vdW-DF3-opt2 gives K2LaO4Y in P2/m (shear strain of +2.25% between the [010] and [001] directions) an E_strain of 0.942 meV per atom and a shear stress of 0.779 GPa.

GFN1-xTB (tight binding) predicts that MoSe8W3 in P-6m2 ((0001)-plane biaxial strain: +1.2%) (remark: doubtful: it relaxed to a cell whose proportions differ from the given one's by over 8%) has an E_strain of 3.173 meV per atom and an average in-plane stress (tensile positive) of 2.184 GPa.

N12 predicts that chalcopyrite GeN2Zn ((001)-plane biaxial strain: -1%) has an E_strain of 1.815 meV per atom and an average in-plane stress (tensile positive) of -2.469 GPa.

MACE-MPA-0 (machine-learned potential) gives Ge3Si7 in R3m ((0001) plane strained biaxially by +1.5%, remaining dimensions unchanged) an E_strain of 5.841 meV per atom and an average in-plane stress (tensile positive) of 2.833 GPa.

r2SCAN+D3(BJ) gives Fr4Na4SeTe3 in I4mm (ε = +3% along [110], all other strain components zero) an E_strain of 3.360 meV per atom and a stress along the uniaxial loading direction (positive for tension) of 0.886 GPa.

SevenNet-0 (machine-learned potential) gives MoN in P6_3/mmc ((11-20)-plane biaxial strain: +1.2%) an E_strain of 5.076 meV per atom and an average in-plane stress (tensile positive) of 6.778 GPa.

LDA+U gives O2Ti in Pna2_1 ([010] axis strained uniaxially by +1%) an E_strain of 0.233 meV per atom and a stress along the uniaxial loading direction (positive for tension) of 0.309 GPa.

HISS+SOC predicts that rock-salt SnTe in Fm-3m ((111) plane strained biaxially by +2%, remaining dimensions unchanged) has an E_strain of 2.602 meV per atom and an average in-plane stress (tensile positive) of 1.378 GPa.

r2SCAN+D3(BJ) gives Ga2PbBr6 in R3 (-4.5% biaxial strain in the (0001) plane) an E_strain of 13.59 meV per atom and an average in-plane stress (tensile positive) of -1.669 GPa.

r2SCAN predicts that Mg2La2Pd in I4/mmm (+3% biaxial strain in the (001) plane, other dimensions held) has an E_strain of 13.99 meV per atom and an average in-plane stress (tensile positive) of 2.657 GPa.

LDA predicts that hexagonal diamond Si in P63/mmc (+3% biaxial strain in the (10-10) plane) has an E_strain of 22.87 meV per atom and an average in-plane stress (tensile positive) of 5.824 GPa.

PBEsol gives AgTi in Pmma ((010)-plane biaxial strain: +1.2%) (remark: doubtful) an E_strain of 2.998 meV per atom.